Relaxed structures from a DFT study of Na on Ga's site at the threading edge (a-type) dislocation in GaN (P63mc)

They can include metastable forms and reference structures, such as a clean host or a free molecule. Learned potentials proposed many of the starting structures, and made any amorphous part.

The defect in the dipole's cell (Ga339N340Na, net moment 2 μB), relaxed in r2SCAN:
680
Lattice="27.1054 0 -0.0001 1.511 27.6512 -0.0001 0 0 10.3674" pbc="T T T"
Ga 17.972 9.792 0.002
Ga 21.074 9.758 0.003
Ga 24.167 9.838 0.003
Ga 14.908 9.933 0
Ga 27.199 10.038 0.001
Ga 11.893 10.127 -0.001
Ga 19.517 12.524 0.007
Ga 22.581 12.547 0.007
Ga 16.489 12.673 0.003
Ga 25.595 12.748 0.003
Ga 13.496 12.886 0
Ga 21.038 15.238 0.008
Ga 18.034 15.388 0.008
Ga 24.036 15.437 0.008
Ga 15.063 15.647 0.002
Ga 26.995 15.753 0.002
Ga 12.073 15.858 0
Ga 2.903 15.97 0
Ga 9.044 16.013 0
Ga 5.971 16.054 -0.001
Ga 19.605 18.049 0.022
Ga 22.452 18.078 0.02
Ga 16.684 18.396 0.003
Ga 25.374 18.46 0.003
Ga 13.675 18.603 0.001
Ga 1.295 18.682 0.001
Ga 10.612 18.747 0
Ga 4.388 18.796 0
Ga 7.507 18.816 0
Ga 18.597 21.145 0.01
Ga 23.463 21.177 0.01
N 5.212 7.8 1.949
N 6.781 7.811 1.948
N 17.977 9.807 1.947
N 21.077 9.77 1.947
N 24.171 9.852 1.946
N 14.906 9.951 1.947
N 11.878 10.145 1.944
N 27.211 10.053 1.943
N 3.035 10.378 1.922
N 8.943 10.421 1.922
N 5.988 10.652 1.898
N 19.525 12.546 1.941
N 22.574 12.569 1.941
N 16.504 12.698 1.945
N 25.58 12.772 1.942
N 13.51 12.912 1.945
N 1.435 13.066 1.937
N 10.533 13.136 1.937
N 4.437 13.294 1.928
N 7.527 13.315 1.928
N 21.037 15.265 1.928
N 18.05 15.419 1.942
N 24.017 15.467 1.941
N 15.084 15.678 1.947
N 26.972 15.779 1.944
N 12.088 15.878 1.942
N 2.886 15.989 1.939
N 9.058 16.031 1.939
N 5.97 16.069 1.938
N 19.593 18.076 1.934
N 22.462 18.101 1.932
N 16.696 18.429 1.947
N 25.359 18.49 1.946
N 13.682 18.619 1.945
N 1.288 18.695 1.943
N 4.386 18.802 1.944
N 7.51 18.821 1.944
N 10.62 18.757 1.944
N 19.521 1.524 1.958
N 16.183 1.589 1.965
N 22.868 1.576 1.965
N 26.261 1.732 1.961
N 12.809 1.751 1.961
N 2.567 1.919 1.963
N 9.416 1.934 1.963
N 5.996 2.097 1.97
N 17.88 4.273 1.957
N 21.166 4.259 1.957
N 24.478 4.336 1.959
N 14.582 4.373 1.959
N 0.736 4.5 1.96
N 11.238 4.54 1.961
N 4.171 4.714 1.968
N 7.817 4.733 1.969
N 19.524 7.002 1.953
N 22.734 7.025 1.953
N 16.322 7.069 1.953
N 25.958 7.144 1.953
N 13.119 7.214 1.954
N 2.095 7.364 1.95
N 9.891 7.417 1.951
N 18.605 21.136 1.963
N 23.451 21.162 1.963
N 15.473 21.303 1.953
N 26.599 21.347 1.952
N 2.693 21.488 1.951
N 9.109 21.541 1.951
N 12.301 21.451 1.951
N 5.904 21.555 1.95
N 17.49 23.877 1.975
N 24.582 23.894 1.974
N 14.111 24.07 1.961
N 27.983 24.09 1.96
N 4.212 24.232 1.957
N 10.796 24.218 1.957
N 7.507 24.276 1.957
N 19.343 26.454 1.972
N 22.723 26.454 1.972
N 15.924 26.64 1.961
N 26.159 26.641 1.961
N 2.457 26.824 1.959
N 12.541 26.824 1.96
N 5.837 26.977 1.962
N 9.176 26.977 1.962
N 21.031 23.602 2.261
Ga 19.816 19.858 2.545
Ga 22.242 19.883 2.545
Ga 17.849 0.659 2.584
Ga 21.194 0.658 2.584
Ga 14.467 0.827 2.589
Ga 24.591 0.825 2.589
Ga 0.895 1.008 2.59
Ga 11.08 1.011 2.59
Ga 4.312 1.18 2.587
Ga 7.679 1.181 2.587
Ga 16.215 3.431 2.59
Ga 19.52 3.364 2.588
Ga 22.833 3.416 2.59
Ga 12.878 3.589 2.589
Ga 26.19 3.566 2.59
Ga 2.487 3.756 2.594
Ga 9.497 3.774 2.593
Ga 5.996 3.974 2.594
Ga 17.908 6.11 2.591
Ga 21.135 6.094 2.591
Ga 14.683 6.211 2.59
Ga 24.376 6.17 2.591
Ga 0.532 6.331 2.589
Ga 11.447 6.377 2.589
Ga 3.821 6.534 2.59
Ga 8.175 6.556 2.59
Ga 19.518 8.833 2.595
Ga 16.399 8.904 2.595
Ga 22.651 8.855 2.595
Ga 25.76 8.973 2.596
Ga 13.321 9.052 2.595
Ga 1.703 9.184 2.595
Ga 10.29 9.245 2.594
Ga 4.612 9.553 2.587
Ga 7.378 9.571 2.586
Ga 17.975 11.631 2.597
Ga 21.057 11.59 2.597
Ga 24.136 11.675 2.597
Ga 14.941 11.789 2.595
Ga 27.156 11.89 2.593
Ga 11.943 11.993 2.591
Ga 3.01 12.195 2.591
Ga 8.972 12.239 2.59
Ga 5.989 12.406 2.59
Ga 19.506 14.35 2.599
Ga 22.581 14.373 2.598
Ga 16.49 14.525 2.595
Ga 25.59 14.597 2.594
Ga 13.518 14.759 2.592
Ga 1.443 14.895 2.592
Ga 10.527 14.966 2.591
Ga 4.449 15.097 2.592
Ga 7.507 15.118 2.592
Ga 21.037 17.033 2.6
Ga 18.035 17.227 2.598
Ga 24.033 17.275 2.597
Ga 15.118 17.526 2.593
Ga 26.948 17.616 2.594
Ga 12.108 17.716 2.591
Ga 2.868 17.813 2.592
Ga 5.955 17.89 2.591
Ga 9.05 17.855 2.591
Ga 16.948 20.266 2.597
Ga 25.117 20.321 2.597
Ga 1.138 20.524 2.589
Ga 13.838 20.457 2.588
Ga 4.318 20.631 2.588
Ga 10.681 20.59 2.588
Ga 7.504 20.652 2.588
Ga 19.196 22.954 2.605
Ga 22.871 22.974 2.605
Ga 15.748 23.14 2.582
Ga 26.334 23.179 2.582
Ga 2.578 23.322 2.587
Ga 12.418 23.289 2.586
Ga 5.87 23.391 2.587
Ga 9.139 23.378 2.587
Ga 21.031 25.509 2.596
Ga 17.597 25.72 2.579
Ga 24.476 25.734 2.579
Ga 14.196 25.907 2.586
Ga 27.897 25.924 2.586
Ga 4.175 26.073 2.587
Ga 7.507 26.12 2.586
Ga 10.831 26.062 2.587
N 26.183 3.589 4.55
N 17.911 6.122 4.544
N 21.129 6.109 4.544
N 14.708 6.216 4.543
N 24.352 6.182 4.543
N 0.451 6.326 4.538
N 11.532 6.367 4.539
N 3.563 6.494 4.518
N 8.437 6.515 4.518
N 19.516 8.836 4.539
N 16.402 8.901 4.538
N 22.645 8.857 4.538
N 13.34 9.041 4.536
N 25.744 8.967 4.535
N 1.664 9.168 4.53
N 10.332 9.225 4.531
N 4.54 9.541 4.499
N 7.454 9.558 4.499
N 17.967 11.623 4.536
N 21.057 11.586 4.536
N 24.142 11.668 4.534
N 14.937 11.778 4.536
N 27.159 11.88 4.533
N 11.941 11.976 4.535
N 3.005 12.192 4.522
N 8.979 12.235 4.522
N 5.989 12.372 4.51
N 19.5 14.339 4.53
N 22.588 14.362 4.53
N 16.491 14.52 4.534
N 25.591 14.594 4.533
N 13.515 14.742 4.537
N 1.446 14.887 4.531
N 10.522 14.956 4.532
N 4.454 15.081 4.526
N 7.5 15.102 4.526
N 21.039 17.001 4.514
N 18.08 17.239 4.528
N 23.992 17.287 4.528
N 15.143 17.512 4.54
N 26.925 17.607 4.538
N 12.116 17.704 4.538
N 2.86 17.803 4.535
N 9.047 17.845 4.535
N 5.95 17.882 4.534
N 20.237 19.854 4.503
N 21.822 19.869 4.503
N 13.889 20.446 4.547
N 28.195 20.517 4.545
N 4.302 20.631 4.543
N 10.695 20.586 4.543
N 7.502 20.652 4.542
N 15.749 23.131 4.549
N 26.332 23.175 4.548
N 2.574 23.332 4.549
N 12.421 23.294 4.549
N 5.868 23.401 4.547
N 9.139 23.386 4.547
N 17.588 25.747 4.549
N 24.485 25.766 4.549
N 17.84 0.704 4.554
N 21.203 0.706 4.554
N 14.462 0.856 4.553
N 24.595 0.859 4.552
N 0.896 1.038 4.553
N 11.078 1.035 4.553
N 4.317 1.212 4.558
N 7.673 1.211 4.558
N 19.52 3.393 4.55
N 22.834 3.445 4.551
N 16.213 3.456 4.551
N 12.884 3.607 4.55
N 2.475 3.772 4.557
N 9.509 3.786 4.557
N 5.997 4.034 4.569
N 17.114 20.241 4.552
N 24.954 20.298 4.552
N 19.157 22.936 4.596
N 22.912 22.961 4.596
N 21.033 25.611 4.6
N 14.193 25.925 4.551
N 27.899 25.948 4.551
N 4.179 26.097 4.552
N 7.506 26.138 4.551
N 10.826 26.082 4.552
Ga 4.886 7.715 5.083
Ga 7.111 7.732 5.084
Ga 19.521 1.543 5.183
Ga 16.188 1.61 5.18
Ga 22.862 1.601 5.181
Ga 12.817 1.771 5.18
Ga 26.252 1.757 5.18
Ga 2.559 1.941 5.179
Ga 9.424 1.952 5.179
Ga 5.996 2.127 5.176
Ga 17.882 4.282 5.18
Ga 21.162 4.269 5.18
Ga 24.467 4.349 5.178
Ga 14.591 4.381 5.178
Ga 0.713 4.509 5.175
Ga 11.262 4.546 5.175
Ga 4.124 4.738 5.181
Ga 7.866 4.756 5.181
Ga 19.522 7.001 5.181
Ga 22.72 7.024 5.181
Ga 16.334 7.065 5.18
Ga 25.912 7.141 5.178
Ga 13.166 7.206 5.177
Ga 1.948 7.351 5.178
Ga 10.042 7.401 5.177
Ga 17.972 9.793 5.186
Ga 21.074 9.758 5.187
Ga 24.167 9.839 5.186
Ga 14.909 9.936 5.184
Ga 27.197 10.04 5.184
Ga 11.894 10.128 5.183
Ga 3.014 10.374 5.178
Ga 8.969 10.416 5.177
Ga 5.991 10.575 5.165
Ga 19.517 12.525 5.19
Ga 22.581 12.548 5.19
Ga 16.493 12.681 5.186
Ga 25.591 12.756 5.185
Ga 13.499 12.891 5.184
Ga 1.447 13.054 5.183
Ga 10.526 13.123 5.182
Ga 4.453 13.265 5.181
Ga 7.515 13.286 5.181
Ga 21.038 15.233 5.195
Ga 18.048 15.406 5.185
Ga 24.022 15.453 5.185
Ga 15.073 15.658 5.186
Ga 26.986 15.764 5.186
Ga 12.077 15.861 5.184
Ga 2.899 15.973 5.185
Ga 9.046 16.014 5.184
Ga 5.97 16.055 5.183
Ga 19.642 18.085 5.166
Ga 22.419 18.107 5.167
Ga 16.718 18.416 5.191
Ga 25.342 18.48 5.191
Ga 13.692 18.606 5.185
Ga 1.28 18.686 5.186
Ga 10.619 18.748 5.184
Ga 4.382 18.797 5.184
Ga 7.507 18.816 5.183
Ga 18.819 21.136 5.171
Ga 23.243 21.163 5.172
Ga 15.548 21.304 5.171
Ga 26.528 21.353 5.172
Ga 2.67 21.497 5.179
Ga 9.113 21.546 5.181
Ga 12.324 21.455 5.179
Ga 5.897 21.562 5.181
Ga 21.033 23.724 5.187
Ga 17.497 23.911 5.181
Ga 24.577 23.933 5.181
Ga 14.123 24.088 5.178
Ga 27.97 24.114 5.179
Ga 10.798 24.235 5.179
Ga 4.208 24.252 5.179
Ga 7.507 24.292 5.179
Ga 19.34 26.499 5.189
Ga 22.726 26.502 5.189
Ga 15.935 26.666 5.181
Ga 26.147 26.672 5.181
Ga 12.547 26.846 5.18
Ga 2.451 26.851 5.18
Ga 5.838 27.002 5.179
Ga 9.173 27 5.179
N 19.521 1.519 7.148
N 16.182 1.59 7.145
N 22.869 1.577 7.144
N 26.262 1.733 7.143
N 12.808 1.752 7.144
N 2.568 1.919 7.146
N 9.416 1.934 7.146
N 17.881 4.272 7.141
N 21.166 4.258 7.141
N 24.478 4.337 7.141
N 14.581 4.373 7.142
N 0.736 4.5 7.144
N 11.238 4.54 7.144
N 19.524 7.002 7.136
N 22.734 7.025 7.137
N 16.322 7.069 7.137
N 25.958 7.144 7.136
N 13.119 7.214 7.137
N 2.095 7.364 7.133
N 9.891 7.417 7.134
N 5.212 7.8 7.132
N 6.78 7.811 7.132
N 17.977 9.807 7.131
N 21.077 9.769 7.13
N 24.171 9.852 7.129
N 14.907 9.951 7.131
N 11.878 10.146 7.127
N 27.211 10.054 7.126
N 3.035 10.378 7.106
N 8.943 10.421 7.106
N 5.988 10.652 7.082
N 19.525 12.545 7.125
N 22.573 12.568 7.124
N 16.505 12.699 7.127
N 25.578 12.773 7.124
N 13.51 12.913 7.128
N 1.434 13.067 7.12
N 10.534 13.136 7.121
N 4.437 13.294 7.112
N 7.527 13.315 7.112
N 21.037 15.265 7.116
N 18.054 15.418 7.118
N 24.012 15.467 7.118
N 15.087 15.679 7.129
N 26.969 15.78 7.126
N 12.089 15.879 7.126
N 2.884 15.99 7.122
N 9.058 16.031 7.122
N 5.969 16.069 7.122
N 19.611 18.083 7.087
N 22.442 18.111 7.089
N 16.704 18.428 7.131
N 25.35 18.489 7.131
N 13.685 18.619 7.128
N 1.283 18.695 7.127
N 4.384 18.801 7.127
N 7.51 18.821 7.127
N 10.621 18.757 7.127
N 18.667 21.106 7.093
N 23.395 21.134 7.093
N 15.474 21.31 7.121
N 26.599 21.354 7.12
N 2.693 21.489 7.13
N 9.109 21.541 7.133
N 12.302 21.452 7.131
N 5.904 21.555 7.132
N 17.463 23.883 7.131
N 24.611 23.902 7.13
N 14.106 24.071 7.137
N 27.988 24.091 7.136
N 4.213 24.232 7.138
N 10.794 24.219 7.139
N 7.507 24.276 7.139
N 19.318 26.46 7.145
N 22.748 26.461 7.145
N 15.919 26.641 7.144
N 26.165 26.643 7.144
N 2.459 26.824 7.142
N 12.539 26.824 7.142
N 5.837 26.978 7.145
N 9.175 26.978 7.145
N 5.996 2.097 7.153
N 4.171 4.714 7.152
N 7.816 4.734 7.152
N 21.032 23.625 7.196
Ga 17.843 0.661 7.787
Ga 21.201 0.66 7.787
Ga 14.466 0.829 7.773
Ga 24.593 0.828 7.773
Ga 0.896 1.009 7.773
Ga 11.079 1.012 7.773
Ga 4.312 1.18 7.77
Ga 7.678 1.182 7.77
Ga 16.214 3.431 7.774
Ga 19.52 3.363 7.775
Ga 22.834 3.416 7.775
Ga 12.878 3.589 7.773
Ga 26.19 3.567 7.774
Ga 2.487 3.756 7.777
Ga 9.496 3.774 7.776
Ga 5.996 3.974 7.777
Ga 17.908 6.109 7.775
Ga 21.135 6.093 7.775
Ga 14.683 6.211 7.774
Ga 24.376 6.17 7.774
Ga 0.532 6.331 7.773
Ga 11.447 6.378 7.772
Ga 3.82 6.534 7.773
Ga 8.175 6.556 7.773
Ga 19.518 8.833 7.779
Ga 16.399 8.904 7.779
Ga 22.651 8.855 7.779
Ga 25.761 8.973 7.779
Ga 13.322 9.052 7.778
Ga 1.703 9.185 7.779
Ga 10.29 9.245 7.778
Ga 4.612 9.554 7.771
Ga 7.378 9.571 7.77
Ga 17.975 11.63 7.781
Ga 21.057 11.588 7.781
Ga 24.136 11.675 7.78
Ga 14.941 11.789 7.778
Ga 27.155 11.891 7.776
Ga 11.944 11.993 7.775
Ga 3.009 12.196 7.774
Ga 8.972 12.24 7.774
Ga 5.989 12.406 7.773
Ga 19.505 14.347 7.785
Ga 22.581 14.369 7.785
Ga 16.491 14.524 7.779
Ga 25.588 14.597 7.778
Ga 13.519 14.758 7.775
Ga 1.442 14.895 7.776
Ga 10.527 14.967 7.774
Ga 4.448 15.097 7.776
Ga 7.507 15.118 7.775
Ga 21.036 17.028 7.792
Ga 18.037 17.213 7.783
Ga 24.03 17.261 7.784
Ga 15.117 17.523 7.779
Ga 26.948 17.614 7.78
Ga 12.108 17.716 7.775
Ga 2.867 17.813 7.776
Ga 5.954 17.89 7.774
Ga 9.05 17.855 7.774
Ga 16.914 20.268 7.78
Ga 25.15 20.324 7.78
Ga 1.144 20.524 7.77
Ga 13.832 20.457 7.769
Ga 4.319 20.631 7.77
Ga 10.68 20.59 7.77
Ga 7.504 20.652 7.771
Ga 19.095 22.933 7.81
Ga 22.973 22.957 7.81
Ga 15.728 23.145 7.778
Ga 26.353 23.184 7.777
Ga 2.583 23.323 7.769
Ga 12.413 23.29 7.769
Ga 5.871 23.391 7.769
Ga 9.138 23.378 7.769
Ga 21.032 25.567 7.811
Ga 17.585 25.722 7.778
Ga 24.489 25.737 7.778
Ga 14.191 25.908 7.771
Ga 27.902 25.925 7.771
Ga 4.177 26.073 7.77
Ga 7.507 26.12 7.77
Ga 10.829 26.062 7.77
Ga 19.624 19.76 7.897
Ga 22.436 19.789 7.898
N 17.815 0.733 9.746
N 21.228 0.734 9.746
N 14.454 0.865 9.736
N 24.604 0.869 9.736
N 0.9 1.043 9.736
N 11.073 1.04 9.737
N 4.318 1.215 9.741
N 7.672 1.214 9.741
N 19.52 3.397 9.735
N 16.206 3.467 9.734
N 22.841 3.456 9.734
N 12.881 3.611 9.734
N 26.186 3.594 9.734
N 2.476 3.775 9.74
N 9.508 3.788 9.741
N 17.911 6.123 9.728
N 21.129 6.11 9.728
N 14.706 6.22 9.726
N 24.354 6.186 9.726
N 0.452 6.328 9.722
N 11.531 6.368 9.722
N 3.564 6.495 9.702
N 8.437 6.515 9.702
N 19.516 8.836 9.723
N 16.402 8.9 9.722
N 22.645 8.857 9.722
N 13.338 9.04 9.719
N 25.745 8.968 9.719
N 1.665 9.167 9.713
N 10.331 9.224 9.714
N 4.541 9.539 9.683
N 7.454 9.557 9.682
N 17.967 11.622 9.719
N 21.057 11.586 9.72
N 24.142 11.666 9.718
N 14.933 11.772 9.719
N 27.163 11.875 9.716
N 11.938 11.973 9.718
N 3.007 12.189 9.705
N 8.978 12.233 9.705
N 5.99 12.37 9.693
N 19.499 14.338 9.715
N 22.59 14.361 9.714
N 16.48 14.505 9.716
N 25.602 14.579 9.715
N 13.506 14.734 9.719
N 1.454 14.878 9.714
N 10.518 14.953 9.715
N 4.457 15.078 9.71
N 7.5 15.1 9.71
N 21.038 17.018 9.701
N 18.047 17.202 9.709
N 24.022 17.252 9.709
N 15.114 17.491 9.722
N 26.953 17.587 9.72
N 12.103 17.699 9.72
N 2.872 17.798 9.718
N 9.043 17.842 9.718
N 5.953 17.879 9.717
N 19.795 19.809 9.721
N 22.263 19.839 9.722
N 16.941 20.214 9.727
N 25.126 20.273 9.727
N 13.832 20.442 9.725
N 1.144 20.513 9.724
N 4.319 20.629 9.724
N 10.676 20.584 9.725
N 7.502 20.651 9.725
N 18.854 22.85 9.687
N 23.214 22.883 9.686
N 15.669 23.14 9.74
N 26.412 23.184 9.739
N 2.6 23.335 9.731
N 12.394 23.297 9.732
N 5.874 23.402 9.73
N 9.132 23.388 9.73
N 17.572 25.758 9.742
N 21.034 25.794 9.693
N 24.503 25.779 9.742
N 14.181 25.935 9.736
N 27.912 25.958 9.735
N 4.184 26.101 9.735
N 7.506 26.141 9.734
N 10.821 26.086 9.736
N 5.997 4.035 9.753
Ga 4.887 7.715 10.267
Ga 7.111 7.732 10.268
Ga 5.991 10.574 10.349
Na 21.03 23.522 10.276
Ga 19.521 1.538 10.355
Ga 16.18 1.62 10.364
Ga 22.87 1.61 10.365
Ga 12.813 1.775 10.363
Ga 26.256 1.761 10.363
Ga 2.562 1.944 10.363
Ga 9.422 1.955 10.363
Ga 5.996 2.13 10.36
Ga 17.881 4.282 10.362
Ga 21.163 4.269 10.362
Ga 14.588 4.386 10.361
Ga 24.471 4.354 10.362
Ga 0.715 4.511 10.359
Ga 11.26 4.547 10.358
Ga 4.125 4.739 10.365
Ga 7.865 4.757 10.365
Ga 19.522 7 10.365
Ga 22.72 7.025 10.364
Ga 16.333 7.065 10.364
Ga 25.914 7.142 10.362
Ga 13.164 7.207 10.361
Ga 1.949 7.351 10.361
Ga 10.041 7.401 10.361
Ga 3.015 10.372 10.361
Ga 8.969 10.415 10.361
Ga 1.45 13.05 10.366
Ga 10.525 13.121 10.365
Ga 4.454 13.263 10.365
Ga 7.515 13.285 10.364
Ga 15.465 21.311 10.364
Ga 26.609 21.36 10.365
Ga 2.698 21.5 10.365
Ga 9.105 21.548 10.365
Ga 12.294 21.458 10.365
Ga 5.904 21.564 10.365
Ga 17.438 23.91 10.361
Ga 24.636 23.934 10.361
Ga 14.087 24.099 10.366
Ga 28.005 24.125 10.366
Ga 10.786 24.24 10.364
Ga 4.22 24.257 10.364
Ga 7.506 24.295 10.364
Ga 19.374 26.495 10.354
Ga 22.693 26.497 10.354
Ga 15.931 26.674 10.363
Ga 26.152 26.68 10.363
Ga 2.457 26.858 10.364
Ga 12.541 26.853 10.364
Ga 5.84 27.005 10.362
Ga 9.172 27.003 10.362
